| formula | space group | system | method | remark | result |
|---|---|---|---|---|---|
| Ta₂S₃ | - | (110) thin film, ca. 11 Å thick | DFT-PBEsol | - | mean density of states in a window of roughly ±0.2 eV centred on EF 0.420 states/eV per atom |
| MgHf₂Ni₂ | - | (100) thin film, around 7 Å in thickness, indices relative to the ordered structure's axes, outermost Hf exchanged for Zr | DFT-PBEsol | - | mean density of states in a window of roughly ±0.2 eV centred on EF 0.897 states/eV per atom |
| RhCo₂Pt | I4̄m2, #119 | (100) slab, t_film = 3.7 Å | optB88-vdW | - | mean density of states in a window of roughly ±0.2 eV centred on EF 1.590 states/eV per atom; near-EF spin polarization -61.05 %; maximum local spin moment 1.983 μ_B |
| CaPtGe | P2₁/c, #14 | (001) slab, t_film = 13.9 Å | DFT-HSE06 | - | mean density of states in a window of roughly ±0.2 eV centred on EF 0.401 states/eV per atom |
| Nb₅Te₄ | I4/m, #87 | - | HSEsol | - | mean density of states in a window of roughly ±0.2 eV centred on EF 0.442 states/eV per atom |
| rock-salt neptunium arsenide | - | (001) slab, t_film = 14.3 Å | DFT-PBEsol | - | mean density of states in a window of roughly ±0.2 eV centred on EF 3.696 states/eV per atom; near-EF spin polarization 94.03 %; maximum local spin moment 3.403 μ_B |
| BaPt₂Zn₄ | - | (100) thin film, around 8 Å in thickness, indices relative to the ordered structure's axes, outermost Zn exchanged for Ga | DFT-HSE06 | - | mean density of states in a window of roughly ±0.2 eV centred on EF 0.298 states/eV per atom |
| MgLaNi₂Si₂ | P3̄m1, #164 | (112̄0) slab, t_film = 8.2 Å | DFT-PBEsol | - | mean density of states in a window of roughly ±0.2 eV centred on EF 0.774 states/eV per atom |
| MgY₄In₃ | I4/mmm, #139 | (100) slab, t_film = 10.5 Å | DFT-HSE06 | - | mean density of states in a window of roughly ±0.2 eV centred on EF 0.581 states/eV per atom |
| MgIn₃Sn₂ | - | (010) thin film, around 14 Å in thickness, indices relative to the ordered structure's axes, outermost Sn exchanged for Ge | DFT-PBEsol | doubtful | mean density of states in a window of roughly ±0.2 eV centred on EF 0.457 states/eV per atom |
| Y7Pd2Se2 | Imm2 | (010) surface, 22.7 Å film | DFT-r2SCAN | - | mean density of states in a window of roughly ±0.2 eV centred on EF 0.917 states/eV per atom |
| Nb₈Pd | - | (001) thin film, ~14 Å slab cut parallel to {110} of the cubic parent structure, with Zr occupying the outermost Nb sites | DFT (LDA) | - | mean density of states in a window of roughly ±0.2 eV centred on EF 1.376 states/eV per atom |